La6As5Se in C2/m, (131) slab, top layer La6As5Se, then La6As5Se
functional: r2SCAN+rVV10
work function: 3.1 eV